formula & space group & case & theory & remark & result \\
\hline
dehydrated a-SiO₂ (strained, exposed Si sites, 1.4 free OH nm⁻²) & - & surface Si atom (bonded to 3 O, and to Cl of the adsorbate; 1.5 Å below the adsorbate-free surface's top heavy atom) beside reacted Si(nPr)Cl3 (split into C3H7Cl2Si (on O) and Cl (on Si)), adsorbate coverage of 0.69 per nm² & HSE06 ΔSCF on r2SCAN+rVV10 geometries & its lab check passed, but had no case like this; one small patch, and a learned potential made the glass; the surface is metastable, as it has a lower form; other products may be lower & E_B(Si 2p3/2) (adsorbate-free surface E_vac = 0, calibrated to one experimental line) 109.23 eV; Si 2p3/2 BE shift from the substrate signal 0.38 eV \\
amorphous InGaZnO₄ with a surface OH concentration of 6.9 × 10¹⁴ cm⁻² & - & etch step *Ga + *OH + HCl(g) → *Ga-Cl + H2O(g) (HCl turning OH into H2O, with its Cl going to Ga), cell area 1.16 nm² & r2SCAN+rVV10 & not checked against measurements; no saddle was found; one patch of a glass that a learned potential made; the barrier from the intact adsorbed state is unknown; the surface is metastable, as it has a lower form & E_TS − E_IS 0.00 eV; E_a,overall (largest rise from any state to a later one, incl. desorption) 0.70 eV \\
m-phase Hf₀.₅Zr₀.₅O₂ (P21/c) with a silicon content of 6.25% of all cations & - & relaxed lattice parameters and positions (zero stress), one Hf₁₅Zr₁₅Si₂O₆₄ SQS, no configurational averaging & DFT-LDA & not checked against measurements & calculated E_g (counting any defect levels) 3.78 eV \\
gas-phase dissociation Co(C2Me2)(CO)(NO)⁺ → Co(C2Me2)(NO) + CO⁺ & - & C2Me2: 2-butyne & ωB97M-V//ωB97X-D3(BJ) & not checked against measurements; spin-contaminated & dissociation energy D_0 8.40 eV \\
wurtzite beryllium monoxide & - & Fᵢ, q = -1, without phonon-carrier scattering, orientational average & HSE06 (partly with r2SCAN force constants) + T-matrix and Boltzmann transport & the same calculation in r2SCAN missed its lab check on dopants that give free carriers; the defect's scattering is probably a little low & k_L (300 K, defect conc. 1e17 cm⁻³) 381 W/(m K); lattice thermal conductivity at 300 K for a defect concentration of 1 × 10¹⁸ cm⁻³ 374 W/(m K); k_L (300 K, defect conc. 1e19 cm⁻³) 313 W/(m K); 300 K lattice thermal conductivity at a defect density of 1E20 cm-3 150 W/(m K); lattice part of the thermal conductivity at 300 K with 1 × 10²¹ defects per cm³ 48.5 W/(m K) \\
corundum-type gallium sesquioxide & - & Y_{Ga} & DD-RSH-CAM & the carriers may be the host's own; a charge may not be stable & highest thermodynamically stable charge state 2 e \\
indium monoarsenide & F4̄3m & glide on (110) with slip vector 1/2[11̄0] & HSE06 on r2SCAN geometries & not checked against measurements; the cell has little or no gap & γ_us (normal and lateral relaxation) 1027 mJ/m² \\
single Mn atom on freestanding pristine monolayer 1H-WSe₂ & - & landing site, 81 atoms in the sheet supercell & r2SCAN+rVV10 & - & highest occupied molecular orbital (HOMO) energy with respect to the vacuum on the atom's side of the sheet -3.72 eV; lowest unoccupied level relative to vacuum on the atom side -3.57 eV \\
amorphous HfO2 with 6.7 OH per nm² & - & tetrakis(dimethylamido)hafnium adsorbed on a full inhibitor layer of hexanethiol (bound by HexSH + OH* → C6H13S* + H2O; 4.2 per nm²), 1.19 nm² cell, gas at 10 Pa & transition-state theory on rev-vdW-DF2//r2SCAN+rVV10 & not checked against measurements; one patch of a glass that a learned potential made; with estimated vibrations & log10 θ_eq of the intact molecule at 250 °C, neglecting reactions -10.0 \\
N₂ on Ir(211) with 11.0 preadsorbed F atoms per nm² & - & A = 1.09 nm² & r2SCAN+rVV10//rev-vdW-DF2 & the same calculation in rev-vdW-DF2 missed its lab check on clean surfaces; the layer rearranges into a higher form than its reference, and a lower one may exist & adsorption energy ΔE_ads (exothermic negative) -0.40 eV; adsorption energy difference from the bare surface (positive if weaker) 0.73 eV \\
beta-Si3N4 & P63/m & interstitial N, charge -2, spin 1/2, about C1 symmetry, nucleus: Si with 5 N at 1.76 to 1.86 Å, 1.76 Å from the atom with the most spin & r2SCAN on HSE06 geometries & this charge is never the stable one; the isotropic part lacks core polarization & ²⁹Si a_iso 26.9 MHz; ²⁹Si anisotropic hyperfine parameter b (with A∥ = a + 2b) -0.67 MHz \\
In₂S₃ monolayer in the α-In₂Se₃ structural family & - & ε_biaxial = +2%, optimised from a polar initial guess, 4-coordinated metal side down and 6-coordinated side up & HSE06 on r2SCAN+rVV10 geometries & not checked against measurements & out-of-plane 2D polarisation (positive upwards) -14.60 pC/m; electrostatic potential difference (top vacuum minus bottom vacuum) -1.649 V \\
Al(CH₃)Cl(ads) → AlCl(ads) + CH₃(ads) on mixed-terminated (Al/Rh) RhAl(110) & - & - & rev-vdW-DF2 & this method puts whole depositions too far uphill & surface reaction energy ΔE, each adsorbate in its own cell 0.04 eV \\
amorphous multicomponent oxide with In, Ga and Zn cations in a mole ratio of 1:3:6 & - & O atom (neighbours Zn at 1.88 Å (which has 4 O), Zn at 1.94 Å (3 O), In at 2.11 Å (5 O), Zn at 2.41 Å (5 O); 3.21 Å from the defect) at an O vacancy (charge 0; the missing O was bonded to 1 Ga and 3 Zn; nearest metals Zn at 1.5 Å, Zn at 1.6 Å, Zn at 1.9 Å, Ga at 2.6 Å and Zn at 3.1 Å), smeared by 1 eV, energy axis anchored to the peak position measured for ZnO & r2SCAN with a full core hole & such values missed their lab check; a learned potential made the glass; includes a lasting rearrangement of the glass & oxygen K-edge photoabsorption onset (defined by σ reaching 0.25 Mb) 531.58 eV; centroid energy of the O K-edge absorption spectrum between 528 and 548 eV 538.42 eV; photon energy of the 1st of 4 absorption maxima at the oxygen K edge 533.7 eV; O K-edge absorption peak energy (2nd of 4 peaks) 536.5 eV; position of the 3rd of 4 oxygen K-edge X-ray absorption peaks 539.6 eV; O K-edge XAS peak position (4th of 4 peaks) 544.9 eV \\
amorphous In-Ga mixed oxide with a molar In-to-Ga ratio of 1:2 & - & Ga atom (bonded to 6 O; 3.72 Å from the defect) at an O vacancy (charge 0; the missing O was bonded to 2 In and 1 Ga; nearest metals Ga at 1.6 Å, In at 1.9 Å, In at 2.4 Å, Ga at 3.0 Å and Ga at 3.4 Å) & LAK on r2SCAN geometries & such values missed their lab check; a learned potential made the glass & ⁷¹Ga quadrupolar coupling constant C_Q -22.8 MHz \\
the Wulff shape of antipolar orthorhombic (Pbca) Hf0.5Zr0.5O2 & - & long axis a, with water at a chemical potential of -1.0 eV from a free molecule's energy at 0 K, built from the faces (001), (010), (011), (100), (201), (210), (211) & r2SCAN+rVV10 & not checked against measurements & area share of the (210) faces 0.0 % \\